DFT (r2SCAN) predicts that VHgTlO5 [C2/c] has a 3d orbital population per V atom (occupied states) of 3.0, an occupied V 3d band centre relative to the VBM of -3.35 eV, a 2p orbital population per O atom (occupied states) of 4.9 and an occupied O 2p band centre relative to the VBM of -2.31 eV.